In2O3 (Ia-3) with Nb on 6.25% of the In sites (1.9×10²¹ cm⁻³) (periodic array of neutral dopants, site beside 6 O, at the undoped r2SCAN lattice, site symmetry 2, no spin-orbit coupling) was studied in TASK on r2SCAN geometries (remark: not checked against measurements; another form is close in energy, and other methods may prefer it), where its mean energy of the minority-spin Nb d level in the conduction band (above the valence band edge) equals 5.83 eV, its bottom of the minority-spin Nb d level in the conduction band (above the valence band edge) equals 5.07 eV, its top of the minority-spin Nb d level in the conduction band (above the valence band edge) equals 6.65 eV, its occupancy of the minority-spin Nb d level in the conduction band equals 0.0 % and its share on Nb of the minority-spin Nb d level in the conduction band equals 56 %.
Within r2SCAN meta-GGA, InGaZnO4 (R3m) with Nb on 11.1% of the Ga sites (1.4×10²¹ cm⁻³) (crystal with Ga and Zn in separate layers, periodic array of neutral dopants, at the undoped r2SCAN lattice, site symmetry m, no spin-orbit coupling) (remark: not checked against measurements; another form is close in energy, and other methods may prefer it) is found to have a mean energy of the minority-spin Nb d level in the conduction band (above the valence band edge) of 4.49 eV, a bottom of the minority-spin Nb d level in the conduction band (above the valence band edge) of 4.04 eV, a top of the minority-spin Nb d level in the conduction band (above the valence band edge) of 4.86 eV, an occupancy of the minority-spin Nb d level in the conduction band of 0.0 % and a share on Nb of the minority-spin Nb d level in the conduction band of 60 %.
Within LAK on r2SCAN geometries, β-Ga2O3 (C2/m) with Nb on 2.5% of the Ga sites (9.5×10²⁰ cm⁻³) (periodic array of neutral dopants, site beside 6 O, at the undoped r2SCAN lattice, site symmetry m, no spin-orbit coupling) (remark: not checked against measurements; dopant states pin the Fermi level, so the carrier count is an estimate) is found to have a mean energy of the minority-spin Nb d level in the conduction band (above the valence band edge) of 5.41 eV, a bottom of the minority-spin Nb d level in the conduction band (above the valence band edge) of 5.03 eV, a top of the minority-spin Nb d level in the conduction band (above the valence band edge) of 5.70 eV, an occupancy of the minority-spin Nb d level in the conduction band of 0.0 % and a share on Nb of the minority-spin Nb d level in the conduction band of 67 %.
Within r2SCAN meta-GGA, β-phase Ga2O3 (C2/m) at a doping level of 3.2×10²¹ cm⁻³ (Nb substituting for 8.33% of the Ga atoms) (periodic array of neutral dopants, site beside 6 O, at the undoped r2SCAN lattice, site symmetry m, no spin-orbit coupling) (remark: not checked against measurements; dopant states pin the Fermi level, so the carrier count is an estimate) is found to have a mean energy of the minority-spin Nb d level in the conduction band (above the valence band edge) of 5.79 eV, a bottom of the minority-spin Nb d level in the conduction band (above the valence band edge) of 5.34 eV, a top of the minority-spin Nb d level in the conduction band (above the valence band edge) of 6.29 eV, an occupancy of the minority-spin Nb d level in the conduction band of 0.0 % and a share on Nb of the minority-spin Nb d level in the conduction band of 66 %.
P42/mnm SnO2 with [Nb_Sn] = 1.7×10²¹ cm⁻³ (6.25% of Sn sites) (periodic array of neutral dopants, at the undoped r2SCAN lattice, no spin-orbit coupling) was studied in LAK on r2SCAN geometries (remark: not checked against measurements; dopant states pin the Fermi level, so the carrier count is an estimate), where its mean energy of the minority-spin Nb d level in the conduction band (above the valence band edge) equals 4.79 eV, its bottom of the minority-spin Nb d level in the conduction band (above the valence band edge) equals 4.45 eV, its top of the minority-spin Nb d level in the conduction band (above the valence band edge) equals 5.24 eV, its occupancy of the minority-spin Nb d level in the conduction band equals 0.0 % and its share on Nb of the minority-spin Nb d level in the conduction band equals 65 %.